Computed values

crystal & case & method & remark & energy of mixing from HfSn2Se6 and HfSn2Te6 as such sheets [meV/atom] \\
\hline
HfSn$_2$Te$_5$Se & sheet & LDA & doubtful: it includes the strain energy of another functional's geometry & -22.50 \\